Calculated properties

Task: estimate the r²SCAN+rVV10 result for a substitutional Pb impurity at the Ta site (Pb$_{\mathrm{Ta}}$) in TaW$_7$ intermetallic in P4/mmm, No. 123 (1 out of 4).
Answer: substitution energy 3.80 eV

Task: estimate the r²SCAN+rVV10 result for Sr substituting for K in K2CoS2 in Ibam (1 in 12) (remark: not the ground state; doubtful: it includes the strain energy of another functional's geometry).
Answer: substitution energy -1.22 eV